DFT results

Task: estimate the DFT (r2SCAN) result for Co3CrFeV (P3m1).
Answer: bulk modulus B0 192 GPa

Q: What does DFT (r2SCAN) give for BiO16ScSn6 (C2/m)?
A: The bulk modulus B0 is 191 GPa.

Q: What does DFT (r2SCAN) give for LaO6V2Y (P21/m)?
A: The bulk modulus B0 is 188 GPa.

Task: estimate the DFT (r2SCAN) result for Ca2GeHfO6 (P21/c).
Answer: bulk modulus B0 188 GPa